LiP$_7$ (space group #142)
functional: r²SCAN
E(VB) − E(VB−1): 0.00 eV